Calculations on monoclinic Hf1 Te6 V1 Zr1 in Cm (spins ferromagnetic) with HSEsol yield a calculated band gap of 0.0 eV.
Calculations on rhombohedral Ag1 Ca2 Cl6 Li1 in R3 with r2SCAN meta-GGA yield a formation energy of -2.2 eV per atom.
With r2SCAN+rVV10, we obtain for monoclinic Br1 Cd2 I11 Pb4 in Pm (remark: without LO-TO splitting) a highest zone-center phonon of 138 cm⁻¹.
Calculations on tetragonal Ba1 Co1 H1 O2 in P4/mmm with PBEsol+SOC yield a magnetic moment of 0.4 μB per atom.